First-principles data

Compound	Symmetry	System	Functional	Remark	Result
Zn4SSeTe2	R3m	-	B3LYP+SOC	-	calculated Eg (direct) 1.297 eV
In2Ga2N3As	P3m1, No. 156	-	hybrid DFT (HSE06)	without LO-TO splitting	highest-frequency Γ mode without LO–TO splitting 642 1/cm
TaIr	P4/mmm, No. 123	-	hybrid DFT (HSE06)	without LO-TO splitting	highest-frequency Γ mode without LO–TO splitting 179 1/cm
Ti5Ru	Cmmm, No. 65	uniaxial strain ε = +3% along [100]	CHGNet 0.3.0 (machine-learned potential)	-	volume per atom 16.5 Å3/atom